Simulation summary

According to GGA-PBEsol, AuInO (P-42m) has a density of states within about 0.4 eV of the Fermi level of 0.219 states/eV per atom.
At the GGA-PBE level, WNb<sub>4</sub>Ta<sub>3</sub>C<sub>4</sub> (P3m1) shows a density of states within about 0.4 eV of the Fermi level of 0.392 states/eV per atom.
According to rVV10, Hf3Si4C3Ge4 (R3m) has a density of states within about 0.4 eV of the Fermi level of 0.433 states/eV per atom.
According to vdW-DF-cx, PdSe2 (Pa-3) has a density of states within about 0.4 eV of the Fermi level of 0.567 states/eV per atom.